DFT results

Compound; System; Theory; Mean Y–O_phosphoryl distance [angstrom]; Average Y–OH₂ bond length [angstrom]; Total number of HBs donated to the outer solvating waters; Number of H-bonds accepted from outer-shell waters
aqueous [Y(C2H4O7P2)(H2O)4]⁻; "capped trigonal prismatic, singlet, ligand bound by 3 phosphoryl O, protonated at alcohol O; ligand, in any protonation state: 1-hydroxyethane-1,1-diphosphonate"; B3LYP-D4/C-PCM with 12 explicit outer waters; 2.327; 2.399; 7; 11